{"compound": "Ca4BiSbO", "space_group": "I4mm", "system": "(101) surface, ending in half a plane of CaO over Ca, from the bulk band edges", "method": "HSE06", "ionization potential (IP) [eV]": 2.98}
{"compound": "triclinic CuCd2P2O8", "space_group": "P-1", "system": "(011) surface, terminated by Cd over O, from the bulk band edges", "method": "r2SCAN", "ionization potential (IP) [eV]": 6.38}
{"compound": "high-pressure δ-vanadium pentoxide", "system": "(100) surface, terminated by O over V, from the bulk band edges", "method": "HSE06", "ionization potential (IP) [eV]": 9.72}
{"compound": "orthorhombic SrBa3O4", "space_group": "Cmmm", "system": "(010) surface, terminated by Ba2O2 over BaSrO2, from the bulk band edges", "method": "r2SCAN", "ionization potential (IP) [eV]": 2.82}
{"compound": "luzonite-type Ga3InP4", "system": "(210) surface, terminated by half a layer of Ga over P, from the bulk band edges", "method": "HSE06", "ionization potential (IP) [eV]": 5.45}
{"compound": "tetragonal BeCu2SiSe4", "space_group": "I-42m", "system": "(102) surface, terminated by BeCu2SiSe4 over BeCu2SiSe4, from the bulk band edges", "method": "HSE06", "ionization potential (IP) [eV]": 5.66}
{"compound": "monoclinic MnSO3·3H2O", "system": "(001) surface, terminated by half a layer of H over half a layer of H and O, from the bulk band edges", "method": "r2SCAN+U+rVV10", "ionization potential (IP) [eV]": 5.59}
{"compound": "NiIrF6", "space_group": "P-31c", "system": "(0001) surface, ending in 3 F over Ir, from the bulk band edges", "method": "r2SCAN", "ionization potential (IP) [eV]": 8.46}
{"compound": "Al2GeSe", "space_group": "I-42d", "system": "(101) surface, ending in half a plane of Al over Se, from the bulk band edges", "method": "HSE06", "ionization potential (IP) [eV]": 5.33}
{"compound": "monoclinic Bi2BaB4O10", "space_group": "P21/c", "system": "(001) surface, terminated by O over BO3, BiO, BaBi, O, B, 2 B, O, O, 2 O, 2 O, O, O, 2 B, B, O and BaBi2O, from the bulk band edges", "method": "HSE06", "ionization potential (IP) [eV]": 6.35}
{"compound": "Cs2PtH6", "space_group": "Fm-3m", "system": "(331) surface, ending in 2 H over Cs, from the bulk band edges", "method": "HSE06", "ionization potential (IP) [eV]": 5.97}
{"compound": "4H-tin disulfide", "system": "(0001) surface, terminated by S over Sn, from the bulk band edges", "method": "r2SCAN+rVV10", "ionization potential (IP) [eV]": 6.95, "observed": "SnS2 (P-3m1): ionisation energy 6.44 eV (single crystal, 300 K, slight surface contamination, possible band bending, XPS)"}
{"compound": "monoclinic LiBrO4·H2O", "space_group": "C2/c", "system": "(10-1) surface, terminated by O over BrO2H, from the bulk band edges", "method": "HSE06", "ionization potential (IP) [eV]": 9.89}
{"compound": "Sc2S3", "space_group": "C2/m", "system": "(10-1) surface, ending in Sc2S3 over Sc2S3, from the bulk band edges", "method": "r2SCAN", "ionization potential (IP) [eV]": 5.79}
{"compound": "trigonal ScAgS2", "space_group": "P-3m1", "system": "(10-11) surface, terminated by half a layer of Ag over S, from the bulk band edges", "method": "HSE06", "ionization potential (IP) [eV]": 6.04}
{"compound": "Sr2Mg(BO3)2", "space_group": "C2/m", "system": "(11-2) surface, ending in 2 O over Sr, from the bulk band edges", "method": "r2SCAN", "ionization potential (IP) [eV]": 5.49}